| Crystal | Symmetry | System | Method | Remark | Effective mass of electrons [m_e] | observed |
|---|---|---|---|---|---|---|
| lanthanum tin chloride La2SnCl2 | R-3m | - | optPBE-vdW | doubtful: the gap is so narrow that the bands may be inverted | 0.37 | - |
| calcium zinc oxide CaZn2O3 | I-4m2 | - | DFT-r2SCAN | - | 0.29 | - |
| scandium indium aluminum nitride ScInAlN3 | P3m1 | - | LAK | - | 0.33 | - |
| potassium gallium arsenide K2Ga2As3 | P2_1/c | uniaxial strain ε = +0.75% along [100] | DFT (LDA) | - | 0.13 | - |
| KClF6 | R-3m | +0.8% isotropic strain within the (11-20) plane | SCAN | doubtful | 2.01 | - |
| C4H9N | P21/c | +2.25% shear strain between [100] and [010] | r2SCAN+rVV10 | doubtful: the cell may not be fully relaxed | 1.26 | - |
| Mg2AgGaTe3Se | Cc | - | AM05 | - | 0.11 | - |
| SrHfGe2O6 | F-43m | in the SrHfPb2O6 lattice | DFT-PBEsol | doubtful | 0.41 | - |
| MgVO3 | Cmcm | -3% biaxial strain in the (010) plane, other dimensions held | DFT-PBEsol | doubtful | 2.20 | - |
| C3H6N8 | P-1 | +2% biaxial strain in (001), no Poisson relaxation | r2SCAN+D4 | doubtful | 4.17 | - |
| r-BN | R3m | strained +1.5% in shear between [1-100] and [11-20] | vdW-DF-C09 | - | 0.50 | - |
| Sb2WO6 | C2/m | - | DFT-PBEsol | - | 0.93 | - |
| LiLa2AgO2S2 | P-4m2 | - | HLE17 | doubtful | 5.61 | - |
| ordered Ba1.5Sr0.5SnO3 | P-3m1 | - | DFT-PBEsol | - | 0.56 | - |
| C7H5P | Pc | - | HISS+SOC | - | 1.88 | - |
| NaCl3 | R-3m | +0.5% uniaxial strain along [1-100] | DFT-PBEsol | - | 0.73 | - |
| Cs2KBiBr6 | Fm-3m | - | DFT-r2SCAN | - | 0.55 | - |
| magnesium mercury zinc sulfide Mg2Hg3ZnS6 | P3m1 | - | TASK | - | 0.21 | - |
| NaCaLuH6 | P-6 | +0.8% biaxial strain in the (11-20) plane | DFT-HSE06 | doubtful | 1.02 | - |
| NaAg2PS4 | I-42m | - | DFT-PBEsol | - | 0.24 | - |
| NaLiInSbS4 | P2/m | - | DFT-HSE06 | - | 0.43 | - |
| ordered In0.6Al0.4P0.2Sb0.8 | C2 | -1.5% isotropic strain within the (001) plane | SCAN | - | 0.06 | - |
| M-GdNbO4 | - | - | DFT-PBEsol | doubtful | 3.00 | - |
| LiTlGeF6 | F-43m | - | DFT-PBEsol | - | 1.87 | - |
| Ca2GeO4 | I4/mmm | at 16 GPa | DFT-HSE06 | - | 0.45 | - |
| ordered Hf0.5Zr0.5Mo2O8 | C2 | pressure: 20 GPa | DFT-r2SCAN | doubtful | 2.23 | - |
| magnesium tin bromide MgSn2Br6 | C2/m | - | DFT (LDA) | - | 0.48 | - |
| magnesium aluminum bismuth oxide Mg2AlBiO6 | R3 | +0.8% isotropic strain within the (0001) plane | DFT-PBEsol | - | 0.37 | - |
| Ag2CdSiS2Se2 | C2 | +1.6% isotropic strain within the (001) plane | DFT-PBEsol | - | 0.12 | - |
| LuGaO3 | Pm-3m | - | DFT-r2SCAN | - | 0.50 | - |
| chalcopyrite CdSnP2 | I-42d | strained +5.4% in shear between [110] and [001] | AK13 | - | 0.14 | unstrained CdSnP2 (I-42d): electron mass = 0.035 m_e (density-of-states) |
| ordered CaHf0.5Ti0.5O3 | I4/m | pressure: 3 GPa | DFT-PBEsol | doubtful | 1.04 | - |